First-principles data

Compound	Symmetry	System	Theory	Remark	Heat of formation [eV atom⁻¹]	lab value
AuSbF2Br2	P4mm	-	PBE+D3(BJ)	-	-1.1	-
Sr2HfTiO6 (strontium hafnium titanium oxide)	Amm2, No. 38	-	r²SCAN	-	-3.6	-
LuCo3P2 (lutetium cobalt phosphide)	P6/mmm, No. 191	-	PBE	-	-0.8	-
BaLaBi2Sb2 (barium lanthanum bismuth antimonide)	Cm, No. 8	-	AM05	doubtful: it includes the strain energy of another functional's geometry	-0.6	-
BNb4PTe2	P-3m1, No. 164	-	SevenNet-l3i5 (machine-learned potential)	-	-0.6	-
PbCd2S3 (lead cadmium sulfide)	Cc, No. 9	Cc ordering	MACE-MPA-0 (machine-learned potential)	-	-0.5	-
cubic Y2O3	Ia-3	-	LDA	doubtful: it includes the strain energy of another functional's geometry	-3.9	formation enthalpy -455.4 kcal/mol (cubic, 298 K)
HfO8Si2Sn	Pmmm, No. 47	-	PBE	-	-2.3	-